Relaxed structures from a DFT study of interstitial C near the interface of nitrided SiO2 on 4H-SiC(11-20)

They can include metastable forms and reference structures, such as a clean host or a free molecule. Learned potentials proposed many of the starting structures, and made any amorphous part.

A periodic cell (C69H4N12O60Si107, charge +2), relaxed in r2SCAN:
252
Lattice="10.6618 0 0 0 10.0772 0 0.2082 1.0451 27.3764" pbc="T T T"
Si 2.663 0.17 0.599
C 2.761 2.132 0.575
Si 8.018 0.401 0.699
Si 0.999 2.885 0.671
Si 6.221 7.825 0.737
C 6.309 9.693 0.702
Si 6.291 2.857 0.783
Si 4.62 5.297 0.801
Si 10.085 5.4 0.787
Si 0.973 7.851 0.806
N 7.886 2.157 0.887
N 0.975 4.637 0.929
N 6.25 4.614 0.9
N 4.652 7.048 0.916
N 10.05 7.144 0.934
N 1.03 9.612 0.853
C 0.071 2.132 2.144
C 8.977 4.67 2.127
C 3.641 9.666 2.131
C 8.984 9.713 2.131
Si 0.1 0.246 2.175
Si 5.395 0.269 2.205
C 5.38 2.151 2.243
Si 3.618 2.749 2.217
Si 8.943 2.776 2.173
C 3.637 4.646 2.246
Si 7.203 5.293 2.206
C 1.912 7.162 2.248
C 7.235 7.18 2.163
Si 3.677 7.764 2.225
Si 9.005 7.813 2.199
Si 1.89 5.281 2.264
Si 2.74 0.227 3.715
Si 8.092 0.259 3.725
C 2.721 2.126 3.733
C 8.091 2.159 3.745
Si 0.946 2.761 3.738
Si 9.856 5.293 3.75
Si 6.325 7.809 3.745
C 0.959 9.696 3.745
C 6.31 9.7 3.728
Si 6.301 2.776 3.766
C 0.969 4.654 3.779
C 6.325 4.669 3.765
Si 4.537 5.284 3.783
C 4.548 7.184 3.778
C 9.856 7.195 3.762
Si 0.984 7.805 3.774
Si 5.416 0.25 5.272
Si 0.08 0.25 5.286
C 0.072 2.142 5.282
C 5.405 2.144 5.287
Si 3.623 2.762 5.283
Si 8.96 2.771 5.292
C 3.633 4.651 5.301
C 8.966 4.659 5.282
Si 1.853 5.285 5.311
Si 7.191 5.294 5.3
C 1.866 7.181 5.304
C 7.2 7.187 5.285
Si 3.644 7.808 5.301
Si 8.972 7.812 5.296
C 3.635 9.695 5.267
C 8.964 9.7 5.272
C 2.735 2.143 6.823
C 8.066 2.148 6.827
Si 0.956 2.769 6.826
Si 6.287 2.774 6.827
C 0.963 4.656 6.839
C 6.296 4.661 6.831
Si 4.516 5.289 6.838
Si 9.849 5.292 6.828
C 4.524 7.184 6.839
C 9.855 7.185 6.829
Si 0.971 7.81 6.833
Si 6.3 7.812 6.82
C 0.963 9.697 6.83
C 6.294 9.698 6.812
Si 2.74 10.328 6.815
Si 8.072 10.332 6.815
Si 5.402 10.333 8.347
C 0.065 2.144 8.362
C 5.394 2.149 8.353
Si 3.615 2.772 8.37
Si 8.946 2.771 8.371
C 3.623 4.66 8.369
C 8.955 4.658 8.362
Si 1.842 5.291 8.374
Si 7.176 5.295 8.367
C 1.855 7.184 8.364
C 7.186 7.186 8.353
Si 3.631 7.812 8.374
Si 8.963 7.811 8.363
C 3.623 9.7 8.361
C 8.957 9.698 8.356
Si 0.073 10.33 8.372
C 2.721 2.148 9.912
C 8.052 2.148 9.909
Si 0.937 2.768 9.91
Si 6.271 2.777 9.894
C 0.95 4.655 9.904
C 6.285 4.664 9.899
Si 4.506 5.296 9.907
Si 9.831 5.288 9.907
C 4.521 7.19 9.914
C 9.85 7.182 9.894
Si 0.968 7.809 9.901
Si 6.299 7.816 9.891
C 0.955 9.697 9.923
C 6.287 9.701 9.877
Si 2.733 10.33 9.909
Si 8.066 10.332 9.899
C 10.709 2.143 11.441
C 5.386 2.162 11.42
C 3.626 4.671 11.439
C 8.931 4.654 11.445
Si 1.836 5.282 11.44
Si 7.154 5.3 11.442
C 1.857 7.187 11.422
C 7.185 7.195 11.42
Si 8.973 7.814 11.432
C 8.945 9.704 11.438
Si 5.405 10.338 11.409
Si 3.594 2.78 11.46
Si 8.922 2.76 11.466
Si 3.639 7.814 11.461
C 3.615 9.709 11.455
Si 10.723 10.323 11.476
C 6.293 9.707 12.941
C 8.02 2.14 13.039
C 2.667 2.159 13.032
Si 0.89 2.738 13.015
Si 6.251 2.786 12.982
C 0.934 4.641 12.98
C 6.268 4.675 13.012
Si 4.483 5.306 13.006
Si 9.844 5.298 12.96
C 4.555 7.187 13.028
C 9.892 7.185 12.96
Si 0.999 7.804 12.981
Si 6.322 7.814 12.982
Si 8.069 10.314 13.01
Si 2.702 10.353 13.002
C 0.949 9.691 13.069
N 2.014 7.12 14.245
N 10.574 2.02 14.323
N 5.221 2.155 14.254
N 3.491 4.639 14.313
N 7.326 7.154 14.276
N 9.01 9.595 14.342
Si 1.881 5.386 14.42
Si 8.936 7.833 14.444
Si 5.331 10.468 14.354
Si 8.989 2.78 14.54
Si 3.639 2.886 14.467
C 8.994 4.682 14.537
Si 7.238 5.394 14.463
Si 3.586 7.84 14.497
C 3.638 9.703 14.475
Si 10.599 10.345 14.554
H 3.138 10.067 15.383
O 6.31 10.081 15.56
O 0.912 5.165 15.733
H 8.406 2.283 15.805
O 6.437 4.941 15.791
O 9.645 7.124 15.75
Si 9.972 5.511 15.903
O 4.161 7.353 15.936
O 3.12 2.527 15.983
O 0.453 9.899 16.056
O 4.127 4.687 17.119
Si 6.384 10.005 17.137
Si 5.713 5.05 17.212
Si 3.303 3.326 17.399
O 9.493 5.041 17.376
Si 4.631 7.596 17.461
O 7.796 9.346 17.486
O 6.4 1.408 17.731
O 5.155 9.111 17.679
Si 0.536 9.948 17.685
O 5.83 6.555 17.773
O 0.393 1.408 18.132
O 1.864 3.577 18.064
O 6.384 3.992 18.225
O 1.948 9.388 18.23
O 4.192 2.494 18.484
O 3.435 7.314 18.514
O 10.087 9.094 18.52
Si 5.802 2.555 18.664
Si 9.813 4.982 18.949
Si 8.529 9.252 18.907
Si 0.912 2.656 18.992
O 0.353 6.02 19.304
Si 2.69 8.479 19.345
O 10.262 3.503 19.405
O 7.851 7.99 19.659
O 8.543 5.434 19.869
O 8.263 10.546 19.856
O 3.833 9.332 20.094
O 6.292 2.304 20.172
O 1.766 2.219 20.289
O 1.702 7.883 20.494
Si 8.349 6.842 20.649
Si 0.562 6.776 20.718
Si 7.183 1.141 20.849
O 9.784 7.366 21.215
Si 4.521 9.884 21.426
O 6.128 10.089 21.353
O 3.811 1.213 21.745
Si 2.356 1.902 21.736
O 0.918 5.705 21.9
O 7.271 6.625 21.856
O 8.004 1.857 22.049
O 1.256 0.956 22.473
O 9.646 3.935 22.529
O 4.247 8.824 22.614
O 2.589 3.228 22.65
O 6.927 4.181 22.722
Si 8.244 3.188 22.905
Si 6.454 5.725 22.897
Si 10.727 5.025 23.084
O 4.956 6.329 23.133
Si 4.792 7.871 23.761
O 9.788 6.102 23.865
O 6.355 8.149 24.138
Si 0.992 10.865 24.057
Si 2.246 3.428 24.218
O 1.077 4.547 24.241
O 10.07 10.778 24.327
O 8.372 2.755 24.474
O 1.803 9.583 24.581
O 1.604 2.076 24.83
C 6.869 5.615 24.751
O 7.5 10.393 24.827
O 8.848 8.153 25.008
Si 8.778 1.298 25.08
O 3.531 3.816 25.107
O 3.923 8.177 25.097
Si 7.378 8.84 25.173
Si 9.319 6.665 25.251
O 7.737 5.764 25.545
Si 2.808 9.167 25.776
Si 4.048 4.016 26.63
O 9.948 6.151 26.583
O 6.958 8.395 26.648
O 3.397 10.478 26.6
O 9.041 1.276 26.665
O 5.616 3.505 26.81
H 0.461 3.658 26.804
O 1.895 8.344 26.824
O 4.149 5.645 26.855
H 5.965 11.073 27.191

A periodic cell (C69H4N12O60Si107, charge +2), relaxed in r2SCAN:
252
Lattice="10.6618 0 0 0 10.0772 0 0.2082 1.0451 27.3764" pbc="T T T"
C 2.716 2.152 0.549
Si 2.648 0.183 0.573
Si 0.959 2.911 0.64
N 7.892 2.463 0.658
Si 9.974 5.425 0.675
Si 6.177 7.765 0.705
C 6.317 9.666 0.674
Si 8.096 10.021 0.664
Si 6.088 2.988 0.753
Si 4.518 5.34 0.768
Si 0.959 7.863 0.772
N 1.017 9.629 0.846
N 0.881 4.665 0.863
N 6.163 4.687 0.893
N 4.591 7.073 0.905
N 10.022 7.165 0.908
C 0.066 2.142 2.141
C 8.945 4.716 2.139
C 3.635 9.69 2.114
Si 0.12 0.245 2.182
Si 5.393 0.267 2.194
C 5.389 2.159 2.212
Si 3.575 2.768 2.19
C 3.577 4.662 2.222
Si 1.819 5.298 2.223
Si 7.15 5.309 2.219
C 1.878 7.178 2.23
C 7.208 7.183 2.154
Si 3.642 7.786 2.227
Si 9.003 7.752 2.219
C 9.001 9.68 2.171
Si 9.052 2.887 2.342
Si 2.74 0.238 3.72
Si 8.069 0.249 3.744
C 2.722 2.137 3.719
C 8.063 2.157 3.704
C 0.955 9.708 3.743
C 6.296 9.71 3.714
Si 0.956 2.78 3.76
Si 6.272 2.796 3.769
C 0.943 4.666 3.759
C 6.286 4.678 3.758
Si 4.491 5.297 3.775
Si 9.841 5.318 3.773
C 4.522 7.197 3.766
C 9.846 7.203 3.776
Si 0.976 7.815 3.775
Si 6.299 7.812 3.751
Si 0.074 0.256 5.298
Si 5.4 0.256 5.284
C 0.062 2.151 5.274
C 5.395 2.151 5.275
Si 3.614 2.774 5.292
Si 8.957 2.783 5.311
C 3.612 4.66 5.293
C 8.941 4.666 5.279
Si 1.837 5.296 5.311
Si 7.166 5.302 5.309
C 1.851 7.19 5.295
C 7.181 7.195 5.277
Si 3.628 7.815 5.309
Si 8.953 7.819 5.314
C 3.625 9.704 5.262
C 8.954 9.71 5.268
C 2.725 2.15 6.816
C 8.053 2.151 6.814
Si 0.951 2.776 6.839
Si 6.276 2.78 6.835
C 0.947 4.663 6.829
C 6.279 4.666 6.827
Si 4.502 5.295 6.845
Si 9.837 5.298 6.843
C 4.51 7.19 6.832
C 9.841 7.191 6.827
Si 0.957 7.814 6.842
Si 6.284 7.815 6.832
C 0.954 9.703 6.827
C 6.285 9.704 6.807
Si 2.73 10.333 6.829
Si 8.06 10.334 6.831
C 5.387 2.152 8.349
C 7.176 7.19 8.349
C 10.72 2.148 8.358
Si 3.611 2.775 8.379
Si 8.945 2.774 8.38
C 3.611 4.663 8.364
C 8.943 4.661 8.361
Si 1.836 5.294 8.38
Si 7.169 5.298 8.377
C 1.844 7.188 8.358
Si 3.619 7.814 8.382
Si 8.951 7.813 8.375
C 3.616 9.704 8.358
C 8.95 9.702 8.355
Si 0.064 10.332 8.386
Si 5.392 10.335 8.361
C 2.717 2.148 9.91
C 8.048 2.148 9.904
Si 0.938 2.768 9.917
Si 6.271 2.777 9.901
C 0.942 4.656 9.9
C 6.277 4.665 9.899
Si 4.503 5.295 9.912
Si 9.828 5.288 9.917
C 4.514 7.191 9.906
C 9.843 7.184 9.893
Si 0.959 7.808 9.906
Si 6.29 7.814 9.899
C 0.952 9.697 9.922
C 6.283 9.702 9.878
Si 2.727 10.33 9.92
Si 8.06 10.332 9.91
C 10.708 2.14 11.441
C 5.386 2.159 11.42
C 3.622 4.668 11.437
C 8.927 4.652 11.448
Si 1.837 5.28 11.443
Si 7.154 5.298 11.45
C 1.853 7.186 11.418
C 7.181 7.194 11.418
Si 8.967 7.811 11.438
C 8.944 9.703 11.441
Si 5.402 10.335 11.421
Si 3.597 2.777 11.465
Si 8.925 2.758 11.472
Si 3.633 7.811 11.461
C 3.615 9.707 11.455
Si 10.721 10.32 11.486
C 8.023 2.136 13.039
C 2.67 2.154 13.035
Si 0.894 2.732 13.02
Si 6.255 2.782 12.987
C 0.933 4.635 12.98
C 6.268 4.671 13.018
Si 4.484 5.301 13.007
Si 9.846 5.293 12.969
C 4.554 7.183 13.016
C 9.889 7.181 12.962
Si 0.996 7.799 12.982
Si 6.32 7.808 12.985
C 6.295 9.703 12.95
Si 2.707 10.347 13.012
Si 8.071 10.309 13.018
C 0.952 9.687 13.075
N 2.015 7.114 14.24
N 10.576 2.011 14.325
N 5.226 2.149 14.255
N 3.493 4.634 14.312
N 7.324 7.146 14.277
N 9.01 9.588 14.347
Si 1.883 5.38 14.422
Si 8.935 7.826 14.448
Si 5.347 10.463 14.376
Si 8.993 2.774 14.545
Si 3.644 2.881 14.471
C 8.998 4.676 14.548
Si 7.24 5.387 14.476
Si 3.589 7.83 14.487
C 3.65 9.695 14.484
Si 10.6 10.336 14.567
H 3.141 10.052 15.391
O 6.348 10.105 15.578
O 0.917 5.16 15.734
H 8.407 2.272 15.806
O 6.453 4.928 15.808
O 9.643 7.115 15.754
Si 9.977 5.504 15.924
O 4.185 7.31 15.902
O 3.131 2.516 15.985
O 0.443 9.881 16.071
O 4.145 4.668 17.126
Si 5.728 5.035 17.233
Si 6.388 9.991 17.161
Si 3.323 3.307 17.408
O 9.526 5.042 17.408
Si 4.63 7.58 17.432
O 5.122 9.107 17.623
O 7.759 9.284 17.573
Si 0.518 9.95 17.707
O 6.421 1.387 17.773
O 5.83 6.55 17.776
O 0.356 1.422 18.108
O 1.885 3.556 18.073
O 6.397 3.977 18.248
O 1.945 9.429 18.262
O 4.209 2.474 18.49
O 3.408 7.317 18.456
O 10.072 9.108 18.557
Si 5.816 2.54 18.699
Si 0.925 2.634 18.991
Si 9.859 4.994 18.987
Si 8.517 9.236 18.991
O 0.417 6.022 19.313
Si 2.728 8.492 19.328
O 10.312 3.512 19.448
O 7.882 7.986 19.798
O 8.604 5.451 19.918
O 8.244 10.546 19.917
O 3.927 9.294 20.058
O 1.801 2.107 20.246
O 6.273 2.292 20.216
O 1.769 7.899 20.496
Si 0.652 6.77 20.729
Si 8.424 6.828 20.767
Si 7.183 1.161 20.925
O 9.889 7.36 21.249
Si 4.547 9.749 21.466
O 6.133 10.11 21.463
Si 2.338 1.793 21.712
O 3.731 1.006 21.859
O 1.046 5.695 21.894
O 7.462 6.587 22.047
O 8.05 1.921 22.077
O 1.16 0.932 22.448
O 4.281 8.551 22.534
O 2.607 3.134 22.598
O 9.656 4.112 22.606
Si 8.323 3.238 22.971
O 6.991 4.17 22.966
Si 10.826 5.136 23.126
Si 6.833 5.753 23.289
O 5.297 6.263 23.574
Si 4.924 7.842 23.819
O 10.179 6.342 23.97
O 6.381 8.497 24.035
Si 1.041 10.789 24.033
Si 2.262 3.356 24.151
O 1.142 4.493 24.238
O 10.16 10.591 24.439
O 8.627 2.687 24.485
O 1.95 9.555 24.504
O 7.681 5.949 24.686
O 1.622 2.017 24.808
O 8.874 8.235 25.05
O 7.546 10.476 25.049
Si 8.91 1.245 25.101
O 3.54 3.755 25.06
Si 9.092 6.636 25.09
O 4.036 8.196 25.153
Si 7.409 8.878 25.172
Si 2.878 9.16 25.754
Si 3.967 4.037 26.569
O 9.537 6.167 26.595
O 6.897 8.371 26.624
O 3.412 10.492 26.607
O 9.186 1.267 26.744
O 5.541 3.534 26.789
H 0.359 3.634 26.814
O 4.061 5.658 26.838
O 1.906 8.382 26.803
C 8.591 3.764 26.949
H 6.051 11.051 27.123

A periodic cell (C69H4N12O60Si107, charge +2), relaxed in r2SCAN:
252
Lattice="10.6618 0 0 0 10.0772 0 0.2082 1.0451 27.3764" pbc="T T T"
Si 2.635 0.132 0.641
C 2.723 2.083 0.57
Si 0.95 2.829 0.662
Si 9.951 5.351 0.719
C 6.296 9.598 0.714
Si 8.023 0.252 0.79
Si 6.268 2.76 0.781
N 0.867 4.598 0.844
Si 4.58 5.21 0.801
Si 6.144 7.735 0.762
Si 0.934 7.802 0.803
N 7.873 2.013 0.868
N 6.217 4.524 0.889
N 4.588 6.965 0.928
N 9.998 7.103 0.903
N 1.006 9.561 0.869
C 0.042 2.069 2.139
C 8.924 4.596 2.11
C 7.198 7.1 2.148
C 3.616 9.601 2.144
Si 0.078 0.183 2.209
Si 5.373 0.197 2.23
C 5.353 2.078 2.24
Si 3.584 2.688 2.222
Si 8.913 2.695 2.177
C 3.578 4.579 2.231
Si 1.815 5.216 2.219
Si 7.155 5.21 2.209
C 1.864 7.096 2.228
Si 3.628 7.694 2.242
Si 8.973 7.738 2.22
C 8.963 9.631 2.217
Si 2.716 0.167 3.74
C 2.692 2.063 3.734
C 8.059 2.096 3.746
Si 0.918 2.7 3.743
Si 9.818 5.22 3.745
C 6.282 9.633 3.743
Si 8.062 0.194 3.777
Si 6.268 2.712 3.776
C 0.931 4.591 3.751
C 6.278 4.605 3.762
Si 4.488 5.22 3.783
C 4.508 7.121 3.781
C 9.823 7.12 3.763
Si 0.948 7.74 3.778
Si 6.287 7.743 3.757
C 0.936 9.632 3.758
C 0.045 2.086 5.282
C 5.377 2.086 5.292
Si 3.596 2.704 5.293
Si 8.934 2.713 5.3
C 3.598 4.593 5.299
C 8.932 4.6 5.278
Si 1.822 5.226 5.302
Si 7.158 5.234 5.304
C 1.835 7.122 5.298
C 7.169 7.127 5.283
Si 3.613 7.75 5.314
Si 8.942 7.751 5.308
C 3.609 9.637 5.279
C 8.941 9.64 5.299
Si 0.055 10.27 5.307
Si 5.387 10.268 5.294
C 2.71 2.092 6.828
C 8.042 2.096 6.831
Si 0.935 2.717 6.832
Si 6.265 2.721 6.835
C 0.935 4.604 6.83
C 6.268 4.609 6.832
Si 4.491 5.236 6.842
Si 9.825 5.239 6.831
C 4.498 7.132 6.84
C 9.83 7.132 6.831
Si 0.943 7.756 6.839
Si 6.272 7.759 6.83
C 0.942 9.644 6.838
C 6.272 9.646 6.822
Si 2.715 10.277 6.833
Si 8.048 10.279 6.841
C 5.374 2.103 8.36
C 10.707 2.099 8.364
Si 3.599 2.726 8.377
Si 8.931 2.724 8.378
C 3.6 4.614 8.37
C 8.932 4.612 8.364
Si 1.825 5.244 8.372
Si 7.159 5.248 8.37
C 1.834 7.138 8.363
C 7.165 7.14 8.354
Si 3.608 7.765 8.38
Si 8.94 7.764 8.37
C 3.604 9.654 8.368
C 8.939 9.652 8.37
Si 5.38 10.287 8.362
Si 10.713 10.283 8.385
C 2.705 2.108 9.918
C 8.036 2.109 9.914
Si 0.926 2.727 9.91
Si 6.26 2.737 9.898
C 0.932 4.616 9.903
C 6.267 4.625 9.902
Si 9.819 5.248 9.909
Si 4.493 5.255 9.906
C 9.834 7.143 9.897
C 4.504 7.151 9.913
Si 0.949 7.767 9.902
Si 6.28 7.774 9.894
C 0.941 9.657 9.928
C 6.273 9.661 9.885
Si 2.716 10.29 9.918
Si 8.049 10.292 9.909
C 5.375 2.128 11.426
C 10.697 2.109 11.444
C 3.613 4.637 11.441
Si 1.828 5.248 11.435
Si 7.145 5.267 11.441
C 1.844 7.154 11.423
C 7.173 7.162 11.421
Si 8.959 7.78 11.432
C 8.934 9.671 11.447
Si 5.391 10.304 11.414
Si 3.587 2.746 11.46
Si 8.913 2.727 11.467
C 8.918 4.62 11.453
Si 3.624 7.78 11.457
C 3.605 9.676 11.46
Si 10.71 10.289 11.478
C 2.656 2.133 13.041
C 8.01 2.114 13.046
Si 0.883 2.712 13.009
Si 6.243 2.762 12.981
C 0.924 4.614 12.982
C 6.26 4.65 13.018
Si 4.476 5.279 13.001
Si 9.839 5.27 12.962
C 4.547 7.16 13.025
C 9.884 7.156 12.964
Si 0.991 7.775 12.979
Si 6.312 7.786 12.977
C 6.285 9.679 12.951
Si 2.697 10.326 13.005
Si 8.06 10.287 13.012
C 0.944 9.664 13.077
N 10.566 2.002 14.322
N 5.21 2.141 14.256
N 3.485 4.621 14.318
N 2.01 7.099 14.252
N 7.317 7.134 14.279
Si 1.875 5.364 14.413
Si 8.931 7.812 14.436
N 9.003 9.572 14.35
Si 5.332 10.457 14.355
Si 8.982 2.757 14.54
Si 3.631 2.87 14.463
Si 7.237 5.375 14.458
Si 3.584 7.82 14.484
C 3.642 9.683 14.484
Si 10.588 10.33 14.542
C 8.99 4.661 14.556
H 3.132 10.043 15.388
O 6.351 10.151 15.564
O 0.91 5.15 15.737
H 8.41 2.262 15.812
O 6.454 4.937 15.806
O 9.635 7.114 15.757
Si 9.974 5.505 15.912
O 4.189 7.357 15.928
O 3.131 2.541 16.004
O 0.442 9.929 16.068
O 4.148 4.731 17.13
Si 6.434 10.078 17.133
Si 5.733 5.09 17.216
Si 3.322 3.372 17.392
O 9.546 5.093 17.436
Si 4.679 7.645 17.431
O 7.868 9.479 17.52
O 5.228 9.147 17.656
Si 0.559 10.056 17.676
O 6.414 1.46 17.783
O 5.859 6.594 17.777
O 0.364 1.522 18.109
O 1.892 3.655 18.073
O 2.008 9.566 18.206
O 6.399 4.053 18.263
O 4.198 2.552 18.506
O 3.474 7.441 18.499
O 10.148 9.215 18.586
Si 5.803 2.621 18.684
Si 8.584 9.369 18.942
Si 0.944 2.729 18.986
Si 9.899 5.086 18.997
O 0.445 6.132 19.329
Si 2.781 8.655 19.291
O 10.347 3.614 19.502
O 7.917 8.088 19.674
O 8.288 10.634 19.947
O 8.656 5.544 19.975
O 3.944 9.514 20.026
O 1.825 2.213 20.245
O 6.285 2.389 20.21
O 1.795 8.084 20.456
Si 0.684 6.959 20.693
Si 8.462 6.992 20.693
Si 7.195 1.258 20.895
O 9.909 7.54 21.207
Si 4.546 9.927 21.448
O 6.154 10.238 21.497
Si 2.356 1.943 21.717
O 3.778 1.201 21.877
O 1.093 5.947 21.923
O 8.08 2.124 22.031
O 7.466 6.855 21.966
O 1.203 1.026 22.432
O 4.202 8.705 22.472
O 2.55 3.288 22.613
Si 8.319 3.544 22.679
O 9.72 4.336 22.66
O 7.019 4.456 22.844
Si 0.254 5.415 23.175
Si 6.835 6.051 23.203
O 5.274 6.418 23.468
Si 4.802 7.962 23.751
O 10.203 6.625 23.989
O 6.269 8.656 23.956
Si 1.075 10.908 24.015
Si 2.263 3.495 24.191
O 1.188 4.707 24.269
O 10.156 10.693 24.353
O 1.923 9.663 24.527
C 8.57 3.211 24.603
O 7.702 6.298 24.584
O 1.518 2.176 24.778
O 3.567 3.742 25.086
O 3.946 8.227 25.093
O 7.566 10.54 25.079
Si 9.127 6.839 25.152
O 8.832 8.542 25.226
Si 7.115 8.987 25.224
Si 9.131 10.282 25.468
O 8.897 3.375 25.657
Si 2.821 9.186 25.791
Si 4.035 3.943 26.631
O 9.512 6.205 26.558
O 6.722 8.312 26.588
O 3.397 10.474 26.626
O 5.597 3.411 26.803
H 0.429 3.566 26.791
O 4.116 5.57 26.845
O 1.823 8.367 26.76
O 9.271 10.915 26.903
H 5.967 11.028 27.215
